DFT results

Calculations on trigonal ordered Mg0.5Cd0.5Se0.75Te0.25 in P3m1 (+3.6% biaxial strain in the (0001) plane, other dimensions held) with SevenNet-0+D3(BJ) (machine-learned potential) yield an energy difference ΔE with respect to the unstrained lattice of 22.22 meV/atom and a ⟨σ∥⟩ (tension positive) of 3.148 GPa.

With MACE-MPA-0 (machine-learned potential), we obtain for B2 IrAl in Pm-3m a bulk modulus B of 266 GPa.

With hybrid DFT (HSE06), we obtain for trigonal NaVS2 in P-3m1 a net spin moment of 0.50 μB/atom.

With DFT (LDA), we obtain for Fe4Co3Ni in Im-3m an atomic volume of 10.7 Å^3/atom.

Calculations on TiTaSi4 in F222 with DFT (LDA) yield a calculated VBM–CBM gap of 0.00 eV.

Calculations on orthorhombic Ag6GaBi in Pmm2 with DFT-PBE yield a ΔHf of 0.08 eV/atom.

Calculations on Ag in R-3m (at 2 GPa) with DFT (r2SCAN) yield a density of electronic states g(E) within roughly 0.2 eV on either side of the Fermi level of 0.268 states/eV per atom and a mean Fermi speed of 13.64 10⁵ m/s.

With WC, we obtain for PbVO3 in P4mm (spins ferromagnetic) a net spin moment of 0.20 μB/atom.